DFT results

hexagonal Rh6CaGe3Sb [P-6m2, no. 187], Sn_Ge, 1/9 substitution
functional: r²SCAN
density of states within about 0.4 eV of the Fermi level: 0.385 states/eV per atom